pyrochlore Lu2V2O7 by r2SCAN+U → minimum V–O interatomic distance 1.93 Å, minimum Lu–O interatomic distance 2.14 Å